Computed values

Pm2YSi2 (#127) (compare: mixture) was studied in PBEsol (remark: 4f levels left out), where its GGA-PBEsol atomic volume equals 24.24 Å³/atom and its PBEsol formation enthalpy ΔH_f at 0 K equals -0.747 eV/atom.